Calculated properties

Mg-site Pb (PbMg) in tetragonal Al3Ca2MgPt4 in P-4m2, tetragonal (1 of 4 replaced) was studied in GGA-PBEsol (remark: doubtful: it relaxed to a cell whose proportions differ from the given one's by over 8%), where its density of states within about 0.4 eV of the Fermi level equals 0.451 states/eV per atom.
Within GGA-PBEsol, a neutral Fe vacancy (VFe) (site 2 of 2) in rhombohedral Fe2LaSi in R3m, rhombohedral (32-atom simulation cell) (remark: doubtful) is found to have a net spin moment of the cell of 14.49 μB.
Within PET-MAD-S 1.6 (machine-learned potential), tetragonal In3MgY4 in I4/mmm, tetragonal is found to have a lowest optical phonon at the zone centre (negative if imaginary) of 67.54 cm⁻¹.
Within HSE, a (0 0 1) slab of pyroxene-type BiGaO3 (19.8 Å thin film) is found to have a calculated band gap of 3.05 eV.